Relaxed structures from a DFT study of the aqueous equilibrium [Ce(C6H6O7)(H2O)6]⁺ ⇌ [Ce(C6H5O7)(H2O)6] + H⁺; ligand, in any protonation state: citrate

They can include metastable forms and fragments. Learned potentials proposed many of the starting structures.

A dissolved species (6 C, 1 Ce, 14 H and 11 O atoms, charge +1, doublet), relaxed in B3LYP-D4 in a continuum of water:
32
pbc="F F F"
Ce 0.321 1.389 -0.93
O -0.679 -0.742 -0.089
C -0.173 -1.217 1.165
C 0.979 -2.181 0.867
C 2.073 -1.614 -0.002
O 2.045 -0.533 -0.582
O 3.109 -2.429 -0.109
C -1.31 -1.931 1.918
C -2.575 -1.071 2.066
O -3.238 -1.136 3.118
O -2.895 -0.35 1.052
C 0.354 -0.019 2.02
O 0.439 1.111 1.423
O 0.675 -0.226 3.198
H 1.432 -2.549 1.799
H 0.585 -3.065 0.339
H -1.594 -2.828 1.341
H -0.961 -2.262 2.902
O -0.15 0.07 -3.054
O -0.204 3.622 -2.118
O -2.033 2.057 -0.163
O 2.595 2.527 -0.889
H -2.679 2.317 -0.839
H -1.125 3.812 -2.356
H 3.341 1.971 -0.608
H -0.512 -0.822 -2.921
H 0.323 3.874 -2.894
H -2.46 1.34 0.356
H -0.717 0.484 -3.725
H 2.901 2.988 -1.687
H 3.784 -2.043 -0.702
H -1.654 -0.543 0.103

A dissolved species (6 C, 1 Ce, 16 H and 12 O atoms, charge +1, doublet), relaxed in B3LYP-D4 in a continuum of water:
35
pbc="F F F"
Ce -0.649 1.179 -0.161
O 1.245 -3.977 -0.716
C 0.934 -2.635 -0.36
C 0.139 -2.771 0.974
C -0.222 -1.549 1.771
O -1.106 -0.752 1.459
O 0.443 -1.438 2.908
C 2.288 -1.887 -0.222
C 2.248 -0.369 -0.272
O 1.496 0.24 0.564
O 2.936 0.229 -1.134
C 0.056 -2.045 -1.51
O -0.32 -0.835 -1.434
O -0.22 -2.815 -2.448
H -0.81 -3.277 0.74
H 0.738 -3.433 1.611
H 2.748 -2.191 0.732
H 2.933 -2.242 -1.035
O -0.112 2.318 2.101
O -2.032 1.667 -2.298
O -3.092 1.361 0.678
O -1.102 3.761 -0.331
O 1.131 2.154 -1.78
H 0.79 -4.117 -1.574
H 0.152 -0.638 3.389
H -0.871 2.522 2.671
H 0.496 1.805 2.657
H -1.829 2.498 -2.757
H -1.917 0.974 -2.969
H -3.533 2.217 0.552
H -3.239 1.129 1.609
H -1.932 4.023 -0.759
H -1.105 4.214 0.528
H 1.942 1.61 -1.608
H 1.373 3.07 -1.576

A dissolved species (6 C, 1 Ce, 12 H and 10 O atoms, charge +1, doublet), relaxed in B3LYP-D4 in a continuum of water:
29
pbc="F F F"
Ce 1.712 1.37 -0.585
O -0.023 0 0.638
C -1.202 -0.288 -0.127
C -2.385 -0.592 0.814
C -2.264 -1.872 1.606
O -1.085 -1.996 2.231
O -3.139 -2.71 1.698
C -0.956 -1.458 -1.098
C 0.182 -1.334 -2.114
O 1.056 -0.404 -1.966
O 0.226 -2.168 -3.034
C -1.517 1.01 -0.928
O -0.581 1.882 -0.971
O -2.614 1.112 -1.488
H -2.476 0.236 1.536
H -3.312 -0.645 0.233
H -0.734 -2.365 -0.51
H -1.883 -1.667 -1.65
O 3.124 -0.405 0.587
O 2.544 3.253 -2.097
O 1.623 2.415 1.733
H 0.2 -0.76 1.204
H -1.043 -2.844 2.714
H 3.557 -0.153 1.419
H 2.668 -1.242 0.776
H 1.957 4.023 -2.187
H 2.809 3.025 -3.004
H 2.457 2.642 2.175
H 1.099 1.936 2.395

A dissolved species (6 C, 1 Ce, 14 H and 11 O atoms, charge +1, doublet), relaxed in B3LYP-D4 in a continuum of water:
32
pbc="F F F"
Ce 0.421 1.404 -0.833
O -0.56 -0.757 -0.04
C -0.071 -1.243 1.216
C 1.112 -2.173 0.926
C 2.215 -1.565 0.097
O 2.17 -0.485 -0.485
O 3.283 -2.342 0.028
C -1.205 -2.003 1.926
C -2.498 -1.181 2.061
O -3.186 -1.292 3.094
O -2.811 -0.444 1.058
C 0.413 -0.051 2.106
O 0.539 1.08 1.519
O 0.669 -0.264 3.298
H 1.548 -2.554 1.86
H 0.75 -3.052 0.366
H -1.451 -2.893 1.324
H -0.871 -2.345 2.912
O -0.747 0.391 -2.855
O 0.222 3.927 -1.078
O -1.954 2.012 -0.049
O 2.284 1.822 -2.55
H -2.593 2.28 -0.727
H 0.546 4.381 -1.872
H 2.09 2.353 -3.339
H -1.536 -0.149 -2.684
H -0.621 4.354 -0.854
H -2.376 1.268 0.435
H -0.989 0.983 -3.586
H 2.785 1.054 -2.868
H 3.965 -1.932 -0.541
H -1.543 -0.584 0.134

A dissolved species (6 C, 1 Ce, 16 H and 12 O atoms, charge +1, doublet), relaxed in B3LYP-D4 in a continuum of water:
35
pbc="F F F"
Ce -0.261 -0.35 -1.385
O -0.358 -0.29 1.13
C 0.428 0.719 1.777
C 1.798 0.112 2.094
C 2.538 -0.46 0.91
O 2.071 -0.666 -0.205
O 3.796 -0.758 1.198
C -0.292 1.152 3.066
C -1.743 1.603 2.83
O -2.411 0.941 1.957
O -2.206 2.542 3.505
C 0.615 1.948 0.829
O 0.305 1.771 -0.397
O 1.072 2.998 1.304
H 1.669 -0.717 2.81
H 2.446 0.852 2.585
H -0.33 0.284 3.746
H 0.272 1.946 3.567
O 0.897 -2.414 -2.453
O 1.15 0.828 -3.183
O -1.719 -0.505 -3.517
O -2.504 0.816 -0.858
O -1.696 -2.344 -0.608
H -2.366 -2.131 0.061
H 1.876 1.381 -2.852
H -2.583 0.998 0.105
H 1.868 -2.386 -2.457
H -2.62 -0.853 -3.417
H -1.308 -0.036 1.358
H -2.174 -2.821 -1.306
H -1.344 -0.979 -4.276
H -3.308 0.331 -1.099
H 0.645 -2.631 -3.365
H 4.235 -1.153 0.419
H 1.542 0.271 -3.874

A dissolved species (6 C, 1 Ce, 14 H and 11 O atoms, charge +1, doublet), relaxed in B3LYP-D4 in a continuum of water:
32
pbc="F F F"
Ce 1.474 -0.266 -0.921
O -0.884 -0.432 0.126
C -1.386 0.831 0.623
C -1.95 1.679 -0.526
C -1.028 2.03 -1.699
O 0.072 1.385 -1.849
O -1.412 2.915 -2.482
C -2.494 0.546 1.651
C -2.09 -0.299 2.844
O -2.562 -0.141 3.956
O -1.206 -1.277 2.636
C -0.179 1.554 1.29
O -0.421 2.504 2.046
O 0.983 1.119 0.991
H -2.351 2.615 -0.114
H -2.81 1.137 -0.957
H -2.916 1.485 2.027
H -3.305 0.001 1.138
O 1.808 -2.074 0.891
O 0.348 -2.309 -1.998
O 2.937 -0.267 -3.05
O 3.812 0.439 -0.133
H 3.668 -0.904 -3.108
H 4.573 -0.11 -0.38
H -0.424 -2.686 -1.546
H 1.701 -1.746 1.799
H 3.916 0.618 0.816
H 1.196 -2.824 0.82
H 0.911 -3.067 -2.224
H 2.475 -0.327 -3.903
H -1.543 -0.848 -0.457
H -0.914 -1.282 1.693

A dissolved species (6 C, 1 Ce, 18 H and 13 O atoms, charge +1, doublet), relaxed in B3LYP-D4 in a continuum of water:
38
pbc="F F F"
Ce 0.415 1.155 -0.644
O -1.458 -3.69 1.504
C -0.776 -2.474 1.191
C -0.756 -1.597 2.468
C -0.314 -0.149 2.329
O -0.84 0.529 1.381
O 0.498 0.329 3.153
C 0.612 -2.943 0.712
C 1.48 -1.965 -0.066
O 1.562 -0.76 0.348
O 2.095 -2.384 -1.076
C -1.543 -1.77 0.048
O -1.019 -1.3 -0.95
O -2.85 -1.746 0.25
H -0.139 -2.112 3.215
H -1.79 -1.557 2.854
H 1.179 -3.255 1.604
H 0.464 -3.834 0.089
O 1.635 2.132 1.462
O 1.565 -0.163 -2.582
O -0.116 3.694 -0.319
O 2.641 2.351 -1.241
O -2.159 1.584 -0.909
O -0.062 2.228 -2.999
H -2.29 -3.491 1.962
H -3.296 -1.285 -0.486
H 2.595 2.001 1.446
H 1.301 1.578 2.215
H 1.883 -1.013 -2.188
H 0.981 -0.416 -3.314
H 0.254 3.964 0.538
H -1.072 3.844 -0.244
H 2.752 3.242 -0.874
H 2.784 2.448 -2.196
H -2.62 1.071 -0.224
H -2.526 1.27 -1.75
H -0.779 2.883 -3.001
H -0.292 1.601 -3.704

A dissolved species (6 C, 1 Ce, 16 H and 12 O atoms, charge +1, doublet), relaxed in B3LYP-D4 in a continuum of water:
35
pbc="F F F"
Ce -0.541 -1.482 0.54
O 1.029 0.605 0.416
C 0.648 1.559 -0.585
C 1.263 2.92 -0.174
C 1.341 4.043 -1.2
O 2.361 4.708 -1.334
O 0.265 4.316 -1.908
C 1.238 1.08 -1.921
C 0.882 -0.32 -2.432
O 0.287 -1.143 -1.653
O 1.218 -0.599 -3.597
C -0.906 1.616 -0.649
O -1.44 2.577 -1.259
O -1.55 0.683 -0.097
H 0.704 3.316 0.691
H 2.29 2.723 0.157
H 0.97 1.791 -2.714
H 2.336 1.11 -1.832
O -1.896 -2.841 2.289
O -0.518 -0.097 2.759
O 1.682 -2.159 1.628
O -2.738 -2.04 -0.716
O -0.282 -3.979 -0.101
H 0.887 0.978 1.305
H -0.491 3.65 -1.691
H -2.465 -2.343 2.897
H -2.446 -3.571 1.961
H -0.4 -0.586 3.589
H -1.291 0.472 2.902
H 2.158 -1.467 2.114
H 1.685 -2.935 2.211
H -3.358 -2.637 -0.267
H -3.257 -1.251 -0.939
H 0.187 -4.138 -0.936
H 0.149 -4.558 0.548

A dissolved species (6 C, 1 Ce, 18 H and 13 O atoms, charge +1, doublet), relaxed in B3LYP-D4 in a continuum of water:
38
pbc="F F F"
Ce 0.591 -0.08 1.319
O -0.353 -0.3 -0.907
C -1.102 0.747 -1.5
C -0.178 1.571 -2.434
C 0.716 0.748 -3.347
O 1.101 1.158 -4.434
O 1.109 -0.424 -2.877
C -2.288 0.151 -2.299
C -3.094 -0.886 -1.54
O -2.387 -1.702 -0.768
O -4.305 -1.011 -1.647
C -1.612 1.718 -0.397
O -2.472 2.568 -0.684
O -1.065 1.587 0.75
H 0.514 2.163 -1.81
H -0.758 2.276 -3.043
H -2.959 0.941 -2.653
H -1.888 -0.371 -3.186
O -0.116 0.695 3.707
O 0.971 -2.562 0.657
O -1.579 -1.34 2.003
O 1.861 2.132 1.796
O 2.466 -0.975 2.92
O 2.703 -0.027 -0.193
H -1.418 -1.326 -0.763
H 0.58 -0.577 -1.986
H 0.555 0.613 4.404
H -0.897 0.232 4.05
H 0.58 -3.231 1.241
H 1.887 -2.849 0.517
H -1.47 -2.142 2.538
H -2.109 -1.61 1.23
H 2.819 2.073 1.934
H 1.525 2.657 2.54
H 3.167 -1.51 2.514
H 2.932 -0.309 3.451
H 2.55 -0.16 -1.144
H 3.423 -0.634 0.04

A dissolved species (6 C, 1 Ce, 22 H and 15 O atoms, charge +1, doublet), relaxed in B3LYP-D4 in a continuum of water:
44
pbc="F F F"
Ce -0.411 -1.58 -0.857
O 0.552 3.735 2.616
C 0.291 2.507 1.943
C -0.644 2.839 0.749
C -1.157 1.696 -0.114
O -0.324 0.815 -0.495
O -2.37 1.697 -0.448
C 1.631 1.855 1.55
C 2.38 2.514 0.421
O 2.698 1.94 -0.613
O 2.702 3.786 0.639
C -0.477 1.574 2.938
O -0.988 2.144 3.927
O -0.564 0.34 2.674
H -1.504 3.394 1.146
H -0.101 3.526 0.078
H 2.283 1.87 2.438
H 1.468 0.82 1.251
O 0.049 -0.852 -3.325
O 1.3 -3.368 -1.746
O 2.026 -0.683 -1.207
O 0.773 -1.67 1.457
O -2.65 -0.595 -1.781
O -0.78 -3.898 0.352
O -2.146 -1.203 1.07
O -1.783 -3.286 -2.312
H -0.043 3.717 3.393
H 3.189 4.14 -0.131
H 0.945 -0.478 -3.322
H -0.524 -0.136 -3.641
H 0.953 -4.257 -1.922
H 1.776 -3.116 -2.553
H 2.755 -1.231 -0.879
H 2.238 0.24 -0.937
H 0.429 -0.885 1.956
H 1.73 -1.539 1.385
H -2.649 0.319 -1.371
H -2.693 -0.459 -2.739
H -1.708 -4.175 0.403
H -0.503 -3.769 1.274
H -1.724 -0.581 1.71
H -2.938 -0.743 0.755
H -2.199 -2.908 -3.102
H -1.289 -4.058 -2.629

A dissolved species (6 C, 1 Ce, 18 H and 13 O atoms, charge +1, doublet), relaxed in B3LYP-D4 in a continuum of water:
38
pbc="F F F"
Ce 1.281 -0.141 0.686
O -1.12 0.686 0.055
C -1.445 0.484 -1.327
C -2.972 0.414 -1.494
C -3.611 -0.688 -0.688
O -3.148 -1.12 0.36
O -4.751 -1.13 -1.202
C -0.912 1.685 -2.12
C 0.583 2.004 -2.034
O 1.291 1.462 -1.119
O 1.037 2.823 -2.86
C -0.783 -0.835 -1.837
O 0.131 -1.334 -1.102
O -1.167 -1.305 -2.921
H -3.243 0.31 -2.551
H -3.412 1.36 -1.135
H -1.175 1.562 -3.18
H -1.443 2.585 -1.767
O 2.277 -0.527 3.135
O -0.426 -1.535 2.131
O 0.392 1.714 2.291
O 3.303 1.493 1.285
O 3.358 -0.723 -0.813
O 2.048 -2.653 0.956
H -1.713 0.105 0.573
H -5.147 -1.802 -0.612
H 2.576 -1.437 3.284
H 3.085 0.012 3.158
H -0.72 -1.112 2.953
H -1.242 -1.792 1.671
H 0.473 1.517 3.237
H -0.545 1.925 2.149
H 3.982 1.525 0.593
H 3.033 2.417 1.413
H 3.334 -1.607 -1.212
H 3.373 -0.109 -1.566
H 1.366 -3.087 1.493
H 2.057 -3.144 0.119

A dissolved species (6 C, 1 Ce, 16 H and 12 O atoms, charge +1, doublet), relaxed in B3LYP-D4 in a continuum of water:
35
pbc="F F F"
Ce -1.107 -1.568 -0.618
O 0.959 3.446 0.843
C 1.095 2.086 0.42
C 1.179 2.062 -1.133
C 1.118 0.656 -1.718
O -0.048 0.166 -1.928
O 2.176 0.018 -1.919
C 2.377 1.527 1.053
C 2.425 1.557 2.568
O 1.921 2.637 3.161
O 2.93 0.672 3.237
C -0.17 1.303 0.852
O -0.07 0.038 0.914
O -1.216 1.958 1.037
H 2.12 2.55 -1.422
H 0.332 2.647 -1.515
H 2.555 0.499 0.723
H 3.222 2.142 0.699
O -2.947 0.183 -0.21
O -2.337 -1.821 -2.859
O -1.758 -4.049 -0.857
O -1.738 -2.399 1.722
O 1.212 -2.429 -1.183
H -1.783 -1.715 2.41
H -1.418 -4.66 -0.183
H -2.53 0.885 0.345
H 1.731 -1.649 -1.512
H -3.205 -2.255 -2.856
H 0.001 3.631 0.879
H -2.543 -2.931 1.829
H -3.72 -0.126 0.288
H -2.458 -1.002 -3.366
H 1.525 3.233 2.47
H -1.564 -4.473 -1.709
H 1.733 -2.819 -0.463

A dissolved species (6 C, 1 Ce, 20 H and 14 O atoms, charge +1, doublet), relaxed in B3LYP-D4 in a continuum of water:
41
pbc="F F F"
Ce 1.707 -0.456 0.56
O -1.01 2.462 -0.625
C -1.85 1.322 -0.803
C -2.953 1.721 -1.822
C -3.831 0.619 -2.366
O -4.748 0.183 -1.497
O -3.761 0.193 -3.506
C -2.453 0.962 0.573
C -1.498 0.241 1.52
O -0.269 0.581 1.467
O -1.93 -0.64 2.296
C -1.038 0.102 -1.318
O 0.214 0.224 -1.46
O -1.672 -0.966 -1.486
H -3.594 2.474 -1.339
H -2.458 2.184 -2.687
H -3.349 0.347 0.441
H -2.767 1.902 1.056
O 2.648 -1.076 -1.805
O 1.699 2.145 0.335
O 3.214 -2.504 1.127
O 0.285 -2.5 -0.272
O 0.673 -1.792 2.643
O 4.187 0.295 0.343
O 2.621 0.366 2.876
H 4.026 -2.574 0.601
H 4.493 0.905 1.033
H 2.917 -2 -1.926
H 2.051 -0.034 3.554
H 0.679 -2.761 2.66
H 0.764 2.297 0.069
H -0.471 -2.132 -0.791
H -0.681 2.747 -1.493
H 2.781 -3.369 1.046
H 2.545 1.324 3.01
H 2.237 2.497 -0.391
H 4.426 0.716 -0.497
H -5.28 -0.524 -1.909
H 1.842 -0.965 -2.339
H -0.274 -1.522 2.665
H -0.121 -2.995 0.456

A dissolved species with 12 outer waters (6 C, 1 Ce, 42 H and 25 O atoms, charge +1, doublet), relaxed in B3LYP-D4 in a continuum of water:
74
pbc="F F F"
Ce 0.618 0.568 -0.34
O -1.965 1.059 -0.815
C -2.312 1.055 -2.207
C -3.806 0.717 -2.364
C -4.167 -0.626 -1.776
O -3.57 -1.077 -0.792
O -5.153 -1.244 -2.37
C -2.036 2.455 -2.764
C -0.631 3.029 -2.564
O 0.238 2.353 -1.917
O -0.405 4.156 -3.049
C -1.452 -0.009 -2.951
O -0.5 -0.532 -2.282
O -1.736 -0.284 -4.127
H -4.105 0.761 -3.418
H -4.396 1.474 -1.82
H -2.253 2.463 -3.842
H -2.742 3.161 -2.3
O 1.799 0.14 1.981
O -1.106 -0.342 1.418
O -0.001 2.56 1.294
O 2.837 2.018 -0.282
O 2.56 -0.369 -1.917
O 1.02 -2.027 -0.068
H -2.369 0.257 -0.411
H -5.389 -2.14 -1.929
H 1.619 -0.768 2.277
H 2.777 0.174 1.842
H -1.238 0.256 2.168
H -0.877 -1.22 1.807
H 0.053 2.285 2.223
H -0.93 2.89 1.167
H 3.127 2.185 -1.21
H 2.67 2.906 0.124
H 2.232 -1.187 -2.362
H 3.303 -0.656 -1.363
H 0.47 -2.484 0.61
H 0.951 -2.528 -0.902
O 3.608 -2.393 0.975
H 3.997 -1.495 1.01
H 2.74 -2.26 0.534
O 1.158 -2.506 -2.861
H 0.415 -1.846 -2.873
H 1.155 -2.955 -3.719
O 2.033 4.349 0.861
H 2.454 4.582 1.703
H 1.226 3.837 1.108
O -3.531 -3.652 0.215
H -3.439 -2.729 -0.112
H -2.803 -4.139 -0.2
O -2.529 3.268 0.702
H -2.528 2.472 0.121
H -3.179 3.079 1.395
O -5.807 -3.518 -1.307
H -5.88 -4.211 -1.983
H -5.026 -3.765 -0.753
O -0.264 -2.804 2.19
H -0.79 -3.58 2.429
H 0.578 -2.837 2.722
O 4.387 0.34 1.15
H 3.992 1.043 0.574
H 5.059 0.775 1.696
O 1.377 1.363 4.406
H 1.471 1.003 3.492
H 0.423 1.357 4.581
O 2.146 -2.765 3.359
H 2.364 -2.103 4.059
H 2.791 -2.637 2.626
O 2.559 -0.949 5.406
H 3.486 -0.738 5.594
H 2.152 -0.092 5.134
O 3.467 2.017 -2.971
H 4.409 1.974 -3.194
H 3.192 1.083 -2.839

A dissolved species with 12 outer waters (6 C, 1 Ce, 42 H and 25 O atoms, charge +1, doublet), relaxed in B3LYP-D4 in a continuum of water:
74
pbc="F F F"
Ce 0.739 -0.32 0.324
O -1.831 0.361 -0.076
C -2.236 0.317 -1.446
C -3.768 0.248 -1.555
C -4.386 -0.925 -0.836
O -3.884 -1.423 0.174
O -5.514 -1.347 -1.355
C -1.755 1.607 -2.14
C -0.243 1.79 -2.23
O 0.455 1.553 -1.193
O 0.251 2.188 -3.312
C -1.562 -0.914 -2.12
O -0.562 -1.407 -1.509
O -2.006 -1.333 -3.207
H -4.078 0.243 -2.606
H -4.191 1.157 -1.093
H -2.184 1.651 -3.149
H -2.155 2.457 -1.564
O 2.255 -0.736 2.545
O -0.682 -1.691 2.02
O -0.032 1.352 2.035
O 2.794 1.27 0.772
O 2.526 -0.765 -1.484
O 1.447 -2.954 0.221
H -2.362 -0.313 0.398
H -5.925 -2.095 -0.803
H 2.708 -1.616 2.53
H 2.911 -0.088 2.224
H -0.143 -2.145 2.685
H -1.117 -2.405 1.491
H 0.139 1.224 2.99
H -0.648 2.117 1.915
H 3.413 1.493 0.034
H 2.623 2.131 1.223
H 2.347 -1.606 -1.962
H 2.622 -0.07 -2.176
H 0.707 -3.498 0.531
H 1.58 -3.206 -0.727
O 4.442 2.075 -1.262
H 5.257 1.557 -1.342
H 3.915 1.847 -2.065
O 3.39 -3.165 2.137
H 2.748 -3.253 1.393
H 3.172 -3.883 2.751
O -1.819 -3.384 0.185
H -2.679 -2.922 0.174
H -1.309 -2.911 -0.502
O -6.644 -3.294 -0.021
H -6.13 -3.532 0.769
H -7.517 -3.039 0.321
O -0.286 -3.273 -4.127
H -0.938 -2.6 -3.8
H -0.77 -4.113 -4.132
O 2.794 1.3 -3.31
H 1.885 1.708 -3.36
H 3.083 1.154 -4.223
O 0.475 4.758 0.302
H 0.491 5.724 0.374
H 1.198 4.443 0.898
O 1.86 -3.271 -2.45
H 1.076 -3.308 -3.06
H 2.519 -3.881 -2.814
O -1.619 3.478 1.483
H -0.92 4.03 1.049
H -1.903 3.992 2.253
O 2.396 3.715 1.961
H 3.229 4.21 1.992
H 2.118 3.601 2.909
O 0.979 0.633 4.518
H 0.508 0.099 5.175
H 1.49 0.004 3.953
O 1.579 3.318 4.516
H 2.262 3.527 5.171
H 1.412 2.352 4.614
